Calculated properties

Within hybrid DFT (HSE06), a Zn atom (bonded to 3 O at 1.81 to 1.94 Å; 2.4 Å from the defect's centre; 1.7 Å into the amorphous In3GaZn2O8 from the interface) at an O vacancy (charge +2; 0.1 Å into the amorphous HfO2 from the interface) in a stack of amorphous In3GaZn2O8 capped with amorphous HfO2 (remark: one small model of the interface; includes a wider rearrangement of the stack; atoms move off their sites) is found to have a q_IAO(Zn) in the ground state of 1.51 e.